Ta₄FeZn in P4/mcc, tetragonal; PET-OMat-S (machine-learned potential); mean atomic volume: 16.4 Å³/atom
CoSbP in P2₁/c, monoclinic; r²SCAN; mean atomic volume: 16.2 Å³/atom